Simulation summary

We ran r2SCAN+U on CoNb₂(P₂O₇)₃ (P2₁/c, No. 14) and found that its calculated direct gap E_g^dir is 1.77 eV.